SnInBr3 (space group R-3)
functional: r2SCAN+rVV10
cell volume per atom: 34.3 Å³/atom

Hf3Zr2Sn (space group Cmmm)
functional: r2SCAN
cell volume per atom: 22.3 Å³/atom

Rb6Ge2O7 (space group P21/c)
functional: r2SCAN
cell volume per atom: 20.4 Å³/atom

NdRbGeS4 (space group P21/m)
functional: r2SCAN+rVV10
cell volume per atom: 26.5 Å³/atom

PdRhBa2 (space group P21/m)
functional: r2SCAN
cell volume per atom: 30.8 Å³/atom

Ag3Te2 (space group P4mm)
functional: r2SCAN+rVV10
cell volume per atom: 24.4 Å³/atom

Al7AgCa2 (space group P4mm)
functional: r2SCAN
cell volume per atom: 20.6 Å³/atom

CuBi2AgSe4 (space group Pmn21)
functional: r2SCAN+rVV10
cell volume per atom: 28.6 Å³/atom

CuFeBr3Cl (space group P1)
functional: r2SCAN+U+rVV10
cell volume per atom: 26.8 Å³/atom

AgCu2CoF8 (space group P1)
functional: r2SCAN+U+rVV10
cell volume per atom: 11.7 Å³/atom

Rh2Sr2GeSi (space group P4mm)
functional: r2SCAN+rVV10
cell volume per atom: 24.5 Å³/atom

Tl3CdNi2F9 (space group P-3m1)
functional: r2SCAN+U
cell volume per atom: 14.7 Å³/atom